AlCuNi6 (C2/m); SevenNet-l3i5 (machine-learned potential); volume 11.2 Å³/atom
Ag3AuIn (R3m); DFT-PBEsol; volume 17.9 Å³/atom
GaAl3P2Sb2 (Cm); DFT-HSE06; volume 24.5 Å³/atom
ordered Ga0.25In0.75Sb0.75As0.25 (Pm); DFT-r2SCAN; volume 31.9 Å³/atom
ordered Rb2Al2.5In0.5 (Imm2); DFT-HSE06; volume 33.4 Å³/atom
PdPt3Cu4 (Im-3m); DFT-r2SCAN; volume 13.3 Å³/atom
ordered Cu3Zn0.5Cd0.5Sn2O6 (I4mm); rev-vdW-DF2; volume 14.5 Å³/atom
KLiO4Se (Imm2); r2SCAN+D3(BJ)-ATM; volume 18.2 Å³/atom
BaPtSi3 (I4mm); DFT-r2SCAN; volume 19.7 Å³/atom
CaPb2SnTe4 (P2/m); mBEEF; volume 33.7 Å³/atom
Mg2Sc3Ag (P4/mmm); DFT-PBEsol; volume 21.4 Å³/atom
As2GaY6 (P-62m); DFT-PBEsol; volume 24.4 Å³/atom
BiCaLi (Pnma); PET-OMAD-S (machine-learned potential); volume 25.2 Å³/atom
Ge4Nb4TaZr (P4/m); SevenNet-l3i5 (machine-learned potential); volume 17.4 Å³/atom
Cu5Mg (C2/m); PET-OMAD-S (machine-learned potential); volume 12.3 Å³/atom
Pb3S2Se (C2/c); DFT-PBEsol; volume 26.6 Å³/atom